Calculated properties

With r2SCAN+rVV10, we obtain for the band of the antisymmetric C-H stretch of CH3 bonded to N (the lower in wavenumber of 2 such; 3 modes per cell) at the reacting site after the step O-Hf(C5H5)(NMe2)2* → O-HfH(C5H5)(NMe2)* + MeN=CH2 (earlier: HfCp(NMe2)3 binds at O-H and loses NMe2 as HNMe2) on SiO2(101) (α-cristobalite, 4.9 single silanols/nm²) (A_cell = 1.6 nm²) (remark: such values missed their lab check in r2SCAN+rVV10; the product may have lower forms) a mean harmonic wavenumber weighted by IR intensity of 3027 1/cm, an anharmonicity-corrected wavenumber (Morse model) of 2898 1/cm and a harmonic wavenumber after deuteration (H → D) of 2240 1/cm.